Simulation summary

compound & symmetry & system & method & remark & result \\
\hline
HgMgO$_2$ & C2/c & n-type conduction & r²SCAN with spin–orbit coupling & - & peak relaxation-time-normalized power factor at 300 K 6.4 ×10¹⁰ W/(m K² s); peak relaxation-time-normalized power factor at 600 K 21 ×10¹⁰ W/(m K² s); peak relaxation-time-normalized power factor at 900 K 38 ×10¹⁰ W/(m K² s) \\
In2HfS3 & P21/m & - & r²SCAN with spin–orbit coupling & The undoped crystal's own electrons and holes change the coefficient by 10 μV/K or more up to 10¹⁹ per cm³ at 300 K, up to 10²⁰ at 600 K and up to 10²⁰ at 900 K, and the second set's often at heavier doping and lower temperature too. Those values, of which some even have their sign reversed, hang on the gap, and on giving electrons and holes the same relaxation time. r2SCAN usually makes a gap too narrow. HSE06 gives these bands a gap of 0.11 eV & number density of carriers of each sign without doping at 300 K 8.6e+18 cm⁻³; number density of carriers of each sign without doping at 600 K 3.1e+19 cm⁻³; number density of carriers of each sign without doping at 900 K 6.6e+19 cm⁻³ \\